| crystal | space group | system | theory | remark | result |
|---|---|---|---|---|---|
| InGa3PAs3 | Pm | -0.75% uniaxial strain along [010] | PBEsol | - | strain-induced change in total energy 0.463 meV/atom; uniaxial stress (+ tensile, − compressive) -0.785 GPa |
| NbO2 (niobium(IV) oxide) | I41/a, no. 88 | +1.5% isotropic strain within the (001) plane | PBEsol | - | strain-induced change in total energy 5.101 meV/atom; avg. in-plane stress (+ = tension) 4.947 GPa |
| CdSiNSb | P3m1, no. 156 | uniaxial [1-100] strain of +1.5% | PW91 | - | strain-induced change in total energy 1.447 meV/atom; uniaxial stress (+ tensile, − compressive) 1.441 GPa |
| SiO2 | C2 | +2% biaxial strain in the (001) plane, other dimensions held | PBE | doubtful | strain-induced change in total energy 5.739 meV/atom |
| Ca4HfN4 | P-1 | +2% biaxial strain in the (100) plane, other dimensions held | PET-OMat-S (machine-learned potential) | - | strain-induced change in total energy 8.499 meV/atom; avg. in-plane stress (+ = tension) 3.851 GPa |
| ZnGaAlO4 (zinc gallium aluminum oxide) | Imma, no. 74 | -0.5% isotropic strain within the (001) plane | PET-OMAD-S (machine-learned potential) | - | strain-induced change in total energy 0.393 meV/atom; avg. in-plane stress (+ = tension) -1.259 GPa |
| InGaZnO4 (indium gallium zinc oxide) | R3m, no. 160 | +1.6% isotropic strain within the (0001) plane | PET-MAD-S 1.6 (machine-learned potential) | - | strain-induced change in total energy 4.810 meV/atom; avg. in-plane stress (+ = tension) 4.068 GPa |
| CoAgCu2 intermetallic | C2/m, no. 12 | +3% isotropic strain within the (001) plane | MACE-MPA-0 (machine-learned potential) | - | strain-induced change in total energy 11.09 meV/atom; avg. in-plane stress (+ = tension) 4.090 GPa |
| PbGeC2 | P-4m2, no. 115 | uniaxial [110] strain of -1% | PET-OMat-S (machine-learned potential) | - | strain-induced change in total energy 0.696 meV/atom; uniaxial stress (+ tensile, − compressive) -1.490 GPa |
| ordered NaTa0.5Nb0.5O3 | R3, no. 146 | -3% isotropic strain within the (0001) plane | SevenNet-0+D3(BJ) (machine-learned potential) | - | strain-induced change in total energy 16.05 meV/atom; avg. in-plane stress (+ = tension) -7.161 GPa |
| ordered Ta0.25Nb0.75P | C2, no. 5 | -3% isotropic strain within the (010) plane | PET-OMAD-S (machine-learned potential) | - | strain-induced change in total energy 30.13 meV/atom; avg. in-plane stress (+ = tension) -10.39 GPa |
| Ni3Fe intermetallic | I4/mmm, no. 139 | +2.4% isotropic strain within the (001) plane | CHGNet 0.3.0 (machine-learned potential) | - | strain-induced change in total energy 3.308 meV/atom; avg. in-plane stress (+ = tension) 2.041 GPa |
| ordered SrHf0.5Ti0.5O3 | Amm2, no. 38 | uniaxial [010] strain of -1.5% | PBEsol | - | strain-induced change in total energy 2.281 meV/atom; uniaxial stress (+ tensile, − compressive) -3.603 GPa |
| Sc2H3P3O9 | P63/m, no. 176 | +3.6% isotropic strain within the (0001) plane | PBE | - | strain-induced change in total energy 3.935 meV/atom; avg. in-plane stress (+ = tension) 1.211 GPa |
| IrCo2Al intermetallic | Immm, no. 71 | uniaxial [100] strain of -1% | MACE-MPA-0 (machine-learned potential) | - | strain-induced change in total energy 0.580 meV/atom; uniaxial stress (+ tensile, − compressive) -1.524 GPa |
| rock-salt BaS | Fm-3m | -1% uniaxial strain along [001] | PBEsol | - | strain-induced change in total energy 1.104 meV/atom; uniaxial stress (+ tensile, − compressive) -1.063 GPa |
| bct Sn | I4/mmm | -3.6% uniaxial strain along [100] | MACE-MPA-0 (machine-learned potential) | - | strain-induced change in total energy -2.559 meV/atom; uniaxial stress (+ tensile, − compressive) 0.660 GPa |
| Pt3ZnO6 (platinum zinc oxide) | Cmmm, no. 65 | uniaxial [100] strain of +1.5% | PBEsol | - | strain-induced change in total energy 1.987 meV/atom; uniaxial stress (+ tensile, − compressive) 3.999 GPa |
| ScIn2YN4 (scandium indium yttrium nitride) | P3m1, no. 156 | +3% isotropic strain within the (11-20) plane | PBEsol | - | strain-induced change in total energy 13.03 meV/atom; avg. in-plane stress (+ = tension) 4.857 GPa |
| SnSi5 (tin silicide) | C2/m, no. 12 | -3% isotropic strain within the (100) plane | PET-MAD-S 1.6 (machine-learned potential) | - | strain-induced change in total energy 20.81 meV/atom; avg. in-plane stress (+ = tension) -5.046 GPa |
| ordered Cd0.5Hg0.5Se0.5Te0.5 | P3m1, no. 156 | applied [0001]–[11-20] shear of +6.75% | Stillinger-Weber (force field) | - | strain-induced change in total energy 7.755 meV/atom; shear stress 1.186 GPa |
| Ba2YTaO6 (barium yttrium tantalate) | P4/mmm, no. 123 | uniaxial [110] strain of -2% | PBEsol | - | strain-induced change in total energy 5.685 meV/atom; uniaxial stress (+ tensile, − compressive) -6.034 GPa |
| 2H-Si0.5Ge0.5 | - | +2.4% isotropic strain within the (10-10) plane | PBE | - | strain-induced change in total energy 13.46 meV/atom; avg. in-plane stress (+ = tension) 3.899 GPa |
| α-sodium aluminum dioxide | - | uniaxial [1-100] strain of +1% | PBE | - | strain-induced change in total energy 0.775 meV/atom; uniaxial stress (+ tensile, − compressive) 2.739 GPa |